Calculated properties

Task: estimate the HSE06 on r2SCAN geometries result for Te-substituted AlP (F-43m, 1.56% Te occupancy on the P site, 3.8×10²⁰ cm⁻³) (neutral dopants on a regular lattice, r2SCAN cell of the dopant-free crystal, SOC off) (remark: not checked against measurements).
Answer: host-core-aligned shift of the valence band maximum (VBM) with doping -0.018 eV, spectral weight retained by the valence band edge 99 %, Te share of the VB edge 1.5 %, host-core-aligned shift of the conduction band minimum (CBM) with doping -0.052 eV, unfolded spectral weight of the conduction band minimum 99 % and Te contribution to the conduction band minimum 1.4 %

Task: estimate the HISS result for the complex formed by a Ge dopant on an Al site and a vacancy on the O sublattice in corundum (Al2O3) (M_tot = 1 μ_B at q = +2, M_tot = 0 μ_B at q = +1) (remark: one charge is never the lowest (negative U); such barriers missed their lab check, and real ones can be far lower).
Answer: Marcus activation energy for electron capture by the defect in charge state +2 2.49 eV, height of the crossing point above the initial-state minimum in the configuration coordinate diagram, hole capture at q = +1 0.11 eV and Marcus barrier height for hole trapping at the defect with charge +1 0.10 eV

Task: estimate the finite-field PBEsol result for those unreacted Ge-H bonds that were held in place (1 per cell) around the step GeH3* → GeH* + H2(g) (at the two atoms of one dimer (Ge-GeH3 and Ge-H)) on otherwise hydrogen-saturated 2×1 silicon (001) surface (A_cell = 2.4 nm²) (remark: not checked against measurements; the product may have lower forms; each bond is taken as a local mode).
Answer: summed IR stretch intensity (after the step, E ⊥ surface) 19 km/mol

Task: estimate the DD-RSH-CAM + a hydrogenic model with r2SCAN's band mass result for Ru on Sb's site in BiSbTe3 [P2/m] (an ordered alloy) (remark: an unsure finite-size correction; spin-orbit coupling matters here, and is left out; less sure for a partly filled d or f shell; this method missed its lab check).
Answer: charge-state transition level (0/−1) referenced to the VBM 0.00 eV and charge-state transition level (0/−1) under the CBM 0.47 eV

Task: estimate the r2SCAN+rVV10 result for BaZrO3 perovskite with 2 Y on Ba sites and 1 barium vacancy per 8 f.u. (minimum-energy arrangement among those tried, cell and ions relaxed to zero stress, Pmm2) (remark: not checked against measurements).
Answer: computed bandgap energy 4.03 eV

Q: What does optB88-vdW//rev-vdW-DF2 give for the surface step Ir(acac)3* → Ir(CH3C(O)CC(CH3)O)(acac)2* + H* on a slab of Ir(211) carrying 2.2 preadsorbed Si atoms per nm² (1.82 nm² cell, acac: acetylacetonate) (remark: the same calculation in rev-vdW-DF2 missed its lab check on clean surfaces' barriers; the barrier may be far too high, as the path may not begin at the reactant's lowest pose; the clean surface was searched harder than the layer)?
A: The transition-state destabilisation relative to the clean surface, both energies referenced to the gas (positive = less stable) is 0.62 eV.

Q: What does r2SCAN on HSE06 geometries give for the complex formed by an Y dopant on a Hf site and a Zr dopant on a Hf site in polar orthorhombic HfO2 [Pca2_1] (charge +1, spin 1, about C1 symmetry, nucleus: O with 3 Hf at 2.06 to 2.30 Å and 1 O at 2.31 Å, 2.81 Å from the atom with the most spin) (remark: the electron may be partly the host's own; in a test radical the isotropic part was over 25% off the all-electron value)?
A: The isotropic part of the ¹⁷O hyperfine tensor is -29.8 MHz and the anisotropic ¹⁷O hyperfine coupling constant b (A∥ = a + 2b) is -28.5 MHz.

Task: estimate the rev-vdW-DF2//r2SCAN+rVV10 result for the reaction GaMe3 → GaMe2* + Me* (dissociative adsorption) on clean ZnO(10-10) surface (wurtzite, B4) (lateral cell area of 1.34 nm²) (remark: r2SCAN+rVV10 missed its lab check on barriers; a lower path may exist).
Answer: activation energy from the adsorbed state 0.47 eV, apparent barrier referenced to separated reactants -1.01 eV and activation energy for the back reaction 0.54 eV

Q: What does HISS give for a Ga vacancy near the interface of a SiO2 layer on a GaN(1-100) substrate (in GaN, 6.3 Å from interface 1, bonded to 4 N atoms) (remark: one site in one model; the defect moves or rebonds away from this site; the same calculation in HSE06 missed its lab check)?
A: The energy of the +4/+3 transition level relative to the valence-band edge of GaN is 0.30 eV and the energy of the +3/0 transition level relative to the valence-band edge of GaN is 1.09 eV.

Task: estimate the ωB97X-D3(BJ) result for the gas-phase reaction Hf(CH3)2Cp2 + Si(NH2)4 → Hf(CH3)2(NH2)Cp + Si(NH2)3(cyclo[CHCHCHCHCH]) (second reactant: a molecular model of an amino group; surface modeled: silicon nitride) (remark: another of the model's groups binds in the highest saddle, which may lie too low).
Answer: ΔS‡ (298 K, 1 bar, singlet path, vs. separated reactants) -193.9 J/(mol K) and zero-point vibrational energy contribution to the enthalpy of activation from separated reactants along the singlet path 7.2 kJ mol⁻¹

Q: What does rev-vdW-DF2 give for out-diffusion of C toward the ferromagnetic Co(0001) surface (initial state: most stable subsurface site down to 2.15 Å, final state: most stable surface site, 2.1 C atoms nm⁻²) (remark: this method missed its lab check)?
A: The overall activation energy (no ZPE) is 1.10 eV, the ZPE(TS) − ZPE(IS) is -0.02 eV and the attempt frequency at 300 °C is 8.1e+12 s⁻¹.

Q: What does r2SCAN+rVV10//rev-vdW-DF2 give for CCCHCHO* dissociation to CCCHCO* + H* at the (100) surface of rhodium (remark: the same calculation in rev-vdW-DF2 missed its lab check)?
A: The activation energy from the adsorbed reactant is 0.60 eV.